4H-niobium diselenide (space group P-6m2) by vdW-DF2 => density of states N(E) averaged over approximately EF ± 0.4 eV 0.768 states/eV per atom
Sr2PbSnO6 (space group P21/c) by r²SCAN+rVV10 => hole conductivity effective mass (directional harmonic mean) 2.166 m₀
MgZrTa2O8 (space group P2), neutral O vacancy (site 1 of 4), 24-atom cell, from the pure elements by DFT (PBEsol) => formation energy E_f 6.70 eV
(110)-oriented BeGeAs2 surface (space group I-42d), 15.3 Å thick film by hybrid DFT (HSE06) => surface formation energy 0.93 J/m^2
VOs (space group Pm-3m) by DFT (r2SCAN) => volume per atom 13.5 Å3/atom
(110)-oriented strontium metavanadate surface (space group C2/m), 10.0 Å thick film by DFT-LDA (remark: doubtful: this method may have relaxed the cell to another structure than the given one) => EA 4.39 eV
(100)-oriented MoNiSi surface (space group Pnma), 6.0 Å thick film by DFT (PBEsol) (remark: doubtful: this method may have relaxed the cell to another structure than the given one) => work function Φ 4.59 eV
Sc4HfRu (space group P4/mmm), W on the Sc site (W_Sc) (13-fold site), 1 in every 16 substituted by DFT (r2SCAN) => lattice constant a 3.220 Å, c 12.26 Å, average distance from the impurity site to the 13 nearest atoms 2.999 Å, lattice volume change on a per-atom basis -3.258 %
Al5P3AsSb (space group R3m), O on the P site (O_P) (site 2 of 3), 1 in every 12 substituted by hybrid DFT (HSE06) (remark: doubtful) => total spin magnetic moment of the cell 0.500 Bohr magnetons, largest on-site spin moment 0.088 Bohr magnetons
Zr4NbGa3 (space group I4/mcm) by DFT (PBEsol) => volume per atom 18.7 Å3/atom
Mg2Al3InTe8 (space group Pm) by hybrid DFT (HSE06) => hole conductivity effective mass (directional harmonic mean) 0.509 m₀, excess enthalpy over a mechanical mixture of Ama2 MgAl2Te4 and Ama2 MgIn2Te4 5.194 meV/atom
Mg5Pt6Ni (space group Immm), neutral B interstitial (B_i), 36-atom supercell by DFT (r2SCAN) => density of states N(E) averaged over approximately EF ± 0.4 eV 0.381 states/eV per atom
(100)-oriented W2P3 surface (space group C2/m), 10.4 Å thick film by HSE12s (remark: doubtful: it includes the strain energy of another functional's geometry) => surface formation energy 1.22 J/m^2
(100)-oriented Ta2InSe2S2 surface (space group Imm2), 6.8 Å thick film by hybrid DFT (HSE06) => ionization energy 4.44 eV
ilmenite cadmium metastannate (space group R-3), Ca on the Sn site (Ca_Sn), 1 in every 8 substituted by r²SCAN+D3(BJ)-ATM => energy of substitution 1.85 eV
Mg4Pt2GaSi (space group P-6m2), neutral missing Pt atom (v_Pt) (next to 3 Ga), 32-atom supercell by DFT (r2SCAN) => average outward breathing displacement of the defect's nearest neighbours -0.082 Å, largest host-atom relaxation distance 0.082 Å
Sr3Cu2In4 (space group C2/m), (110) surface, 17.2 Å film by hybrid DFT (HSE06) (remark: doubtful: it includes the strain energy of another functional's geometry) => surface formation energy 0.65 J/m^2
ordered PtIn1.5Ga0.5 (space group Pn-3m) by DFT (r2SCAN) (remark: doubtful) => density of states N(E) averaged over approximately EF ± 0.4 eV 0.332 states/eV per atom
ordered GaSe0.5S0.5 (space group Cm), sheet, 1L by HSE06+D3 => computed smallest direct gap 3.149 eV
rutile VO2 (space group P42/mnm) by DFT-LDA => density of states N(E) averaged over approximately EF ± 0.4 eV 0.590 states/eV per atom, spin polarization near the Fermi level 66.38 %, largest on-site spin moment 1.093 Bohr magnetons
(110)-oriented Co3Pt5 surface (space group P4/mmm), 9.5 Å thick film by DFT (PBEsol) => density of states N(E) averaged over approximately EF ± 0.2 eV 1.187 states/eV per atom, spin polarization near the Fermi level -55.23 %, largest on-site spin moment 2.054 Bohr magnetons
(100)-oriented ScZr2Ni2 surface (space group P4/mbm), 3.6 Å thick film by hybrid DFT (HSE06) => density of states N(E) averaged over approximately EF ± 0.2 eV 0.791 states/eV per atom
La3Ir4P4 (space group Immm), neutral La interstitial (La_i), 33-atom supercell by TM => density of states N(E) averaged over approximately EF ± 0.4 eV 0.473 states/eV per atom
(100)-oriented Ba3IrO7 surface (space group P4/mbm), 7.8 Å thick film by DFT (r2SCAN) => surface formation energy 0.33 J/m^2